DFT results

## AlCo3 (Pm-3m), +3% biaxial strain in the (001) plane
DFT (PBEsol) results
orbital magnetic moment of the most magnetic element: 0.081 μ_B
elastic strain energy: 0.890 meV/atom
avg. in-plane stress (+ = tension): -0.456 GPa

## B4VW (Pmmm, no. 47)
r2SCAN+SOC results
mean density of states in a window of roughly ±0.2 eV centred on EF: 0.422 states/eV per atom